Calculated properties

With r²SCAN+SOC, we obtain for a W_Bi center in Ag2SnBiTe4 [#10] (1 out of 4) (remark: doubtful: it includes the strain energy of another functional's geometry) a ΔE_sub of 1.9 eV. Calculations on a Ti_Zr center in Heusler ZrNi2In (1 out of 8) with r2SCAN yield an a-axis lattice constant of 6.248 Å, a mean distance between the dopant and its 8 nearest neighbours of 2.611 Å and a volume change per atom of -1.105 %. Calculations on a neutral V_Sb center (site 2 of 6) in InGa6AsSb6 [#1] (simulation box of 42 atoms) with LDA yield a calculated energy separation between the highest filled and lowest empty states of 0.000 eV. With rVV10, we obtain for Hf3S4Te2 [#12] a calculated E_g of 0.0 eV. With LDA, we obtain for the (11-20) CdInSbSe surface [#160] (t_film = 13.4 Å) a calculated E_g of 0.6 eV. With PBEsol, we obtain for Mn4C [Pm-3m] (remark: doubtful) a magnetization M of 0.0 μB per atom. With HSE06, we obtain for a neutral N_i center in V2Pd [#129] (simulation box of 24 atoms) a density of states within about 0.4 eV of the Fermi energy of 0.500 states/eV per atom. Calculations on chalcopyrite ZnGeSb2 [I-42d] with r2SCAN yield a mass density of 5.565 g/cc, a mean nearest-neighbor separation of 2.637 Å, an a-axis lattice constant of 6.119 Å, a c lattice constant of 12.16 Å and an average distance between Sb and its 4 nearest neighbours of 2.644 Å.